Task: estimate the r²SCAN+rVV10 result for ZrPtSe$_3$Te (Pm, #6) (+1.5% uniaxial strain along [001]).
Answer: longest distance from Pt to its first shell of neighbours 2.707 Å and mean transverse strain -0.433 %

Q: What does PBEsol give for PtNi$_3$Pd$_8$ (P1, #1) (+1.6% uniaxial strain along [100])?
A: The longest distance from Pt to its first shell of neighbours is 2.984 Å and the mean transverse strain is -0.626 %.